Calculated properties

- a free-standing (001) film of 6 cation layers cut from tetragonal (P42/nmc) ZrO2, indexed on a 3.6 × 3.6 × 5.2 Å cell, with 1 × (O replaced by 2 Cl) on each face per 26 Å² cell: r2SCAN+rVV10 (remark: not checked against measurements; it may have no barrier to the lower form; only metastable) mean bond length in cation layer 1 (counted from the surface, mean of both faces) 2.188 Å, mean bond length in cation layer 2 (counted from the surface, mean of both faces) 2.163 Å, mean bond length in cation layer 3 (counted from the surface, mean of both faces) 2.166 Å
- amorphous multicomponent oxide with In, Ga and Zn cations in a mole ratio of 2:1:1, O atom (bonded to 3 In; 3.81 Å from the defect) at an O vacancy holding one H (charge -1; as H on metal; the missing O was bonded to 3 In and 1 Zn; nearest metals In at 2.0 Å, In at 2.1 Å, Zn at 2.3 Å, In at 2.5 Å and Zn at 3.3 Å): HSE06 on r2SCAN geometries (remark: such values missed their lab check; a learned potential made the glass; it may ionize in a larger cell; metals trap two of the electrons, and in HSE06 such forms are almost never as stable as charge +1; includes a lasting rearrangement of the glass) quadrupole coupling C_Q of ¹⁷O 3.76 MHz
- the aqueous cleavage of the Si-H bond of Si(GeH3)(SiH3)2-H (a cluster model of SiGe) by HF, 3 further explicit waters, etchant at 1 mol/L, associative path: LC-ωPBE-D3(BJ)/SMD//B3LYP-D4 (remark: this method missed its lab check) Gibbs energy barrier at 25 °C (largest rise from the reactants or any minimum reached first) 92.4 kJ/mol, log10 of the Eyring rate per bond in s⁻¹ (25 °C, 1 mol/L of etchant) -3.4
- reaction Al(C2H5)(Cp)* → Al(Cp)* + C2H5* on Al/Rh-terminated RhAl(110): rev-vdW-DF2 (remark: this method puts whole depositions too far uphill) reaction energy (each species adsorbed separately) 0.26 eV